Calculated properties

## Y<sub>4</sub>SnSe<sub>2</sub> (space group Cmcm)
r2SCAN+rVV10 results
number of 4d electrons per yttrium atom in filled states: 2.1
occupied Y 4d band center relative to the Fermi level: -2.45 eV
number of 5s electrons per tin atom in filled states: 1.4
occupied Sn 5s band center relative to the Fermi level: -7.52 eV
number of 5p electrons per tin atom in filled states: 3.2
occupied Sn 5p band center relative to the Fermi level: -2.08 eV

## ZrTiAs (space group Pnma)
r2SCAN results
largest magnetic moment from the spin density integrated over an atomic sphere: 0.51 Bohr magnetons

## Ni<sub>3</sub>TeSe (space group P2<sub>1</sub>/m)
r2SCAN results
Ni 3d projected DOS at the Fermi level (states/eV per Ni atom): 0.66
Te 5s projected DOS at the Fermi level (states/eV per Te atom): 0.022
Te 5p projected DOS at the Fermi level (states/eV per Te atom): 0.45
Se 4p projected DOS at the Fermi level (states/eV per Se atom): 0.35

## CrBAsO (space group Pmc2<sub>1</sub>)
r2SCAN results
shear modulus: 74.6 GPa
elastic modulus (E): 186 GPa
Poisson's ratio ν: 0.25
volumetric mass density: 5.29 g/cc
bulk modulus: 119 GPa
universal anisotropy index A^U: 0.73

## Y<sub>2</sub>ReB<sub>6</sub> (space group Pbam)
r2SCAN results
enthalpy of formation: -0.68 eV atom⁻¹

## Mn2WSi (space group Fm-3m)
r2SCAN results
interband ε<sub>2</sub> at 3 eV: 40
interband ε<sub>2</sub> at 5 eV: 14

## WMnIr<sub>6</sub> (space group P-6m2)
r2SCAN results
average volume per atom: 14.2 Å³/atom

## Rb<sub>2</sub>AgCu<sub>2</sub>Cl<sub>6</sub> (space group C2/m)
r2SCAN+U+rVV10 results
distance between the nearest copper and chlorine atoms: 2.19 Å
distance between the nearest silver and chlorine atoms: 2.51 Å
distance between the nearest rubidium and chlorine atoms: 3.31 Å